First-principles data

With r2SCAN+D3(BJ), we obtain for InGaSeTe in R3m, #160 a formation energy of -0.53 eV/atom.
With PBE+D3(BJ), we obtain for a two-dimensional (2D) nanosheet of HfSSe in R3m, #160 (1 layer thick) a formation energy of -1.23 eV/atom.
With DFT (PBEsol), we obtain for La4Sn3 in I-43d, #220 a formation energy of -0.79 eV/atom.
Calculations on PtPd5Si3 in Amm2, #38 with PET-OMat-S (machine-learned potential) yield a formation energy of -0.70 eV/atom.